Q: What does r²SCAN give for Ga₆MnTb₂ [Fm3̄m, No. 225]?
A: The real part of the dielectric function at 633 nm is 6.2 and the absorptive part ε_2 of the complex permittivity for 633 nm light is 26.

Task: estimate the r²SCAN result for Hf2TiNi2Pd2P4 [Pm].
Answer: real part of the dielectric function at 633 nm 5.4 and absorptive part ε_2 of the complex permittivity for 633 nm light 24